ωB97M-V/SMD//B3LYP-D4 gives the second transition state in the aqueous oxidation of the Si-P bond of SiH2(OH)-PH2 (a cluster model of phosphorus-doped silicon) by H2SO5 (3 further explicit waters, etchant at 1 mol/L, its parts already together, multistep oxidation; at this point: 2 H transfers) a Wiberg bond index (WBI) for the Si-P bond to the departing group of 0.79, an IAO charge on the central Si atom of 1.02 e and a charge of the departing P atom in the intrinsic atomic orbital basis of 0.96 e.